Calculated properties

* BeCsDyTe3 (Cmcm): full matrix elements in PBEsol, on HSE06's bands μ_h from full matrix elements 32 cm² V⁻¹ s⁻¹